Calculated properties

Compound  Case  Functional  Remark  Arrhenius activation energy of molecular desorption at 250 °C [eV]  log10 of the first-order rate constant for molecular desorption in s⁻¹ at 150 °C  log10 of the first-order rate constant for molecular desorption in s⁻¹ at 250 °C  log10 of the first-order rate constant for molecular desorption in s⁻¹ at 350 °C  log10 of the first-order rate constant for molecular desorption in s⁻¹ at 450 °C
dried non-crystalline SiO2 featuring exposed, strained Si sites and free OH groups at an areal density of 1.4 nm⁻²  butanethiol adsorbed, A = 1.45 nm² per cell  transition-state theory on rev-vdW-DF2//r2SCAN+rVV10  not checked against measurements; one patch of a glass that a learned potential made; the slab has a lower form  1.00  6.2  8.5  10.1  11.2